Computed values

Within DFT (r2SCAN), cubic perovskite SrTcO3 is found to have an in-plane strain for the best match to the Ni(001) substrate without symmetry breaking of 12.2 %, a MCIA on the nickel (001) substrate for mismatch up to 2% of 30 Å², a lattice mismatch strain with Ni(001) for the best simple match that retains symmetry of 12.2 % and a lattice mismatch strain with Ni(001) at the best simple match of 12.2 %.
Within DFT (r2SCAN), SrCo3O4 (I-42m, #121) is found to have an in-plane strain for the best match to the Ni(001) substrate without symmetry breaking of 7.4 %, a MCIA on the nickel (001) substrate for mismatch up to 2% of 54 Å², a lattice mismatch strain with Ni(001) for the best simple match that retains symmetry of 7.4 % and a lattice mismatch strain with Ni(001) at the best simple match of 7.4 %.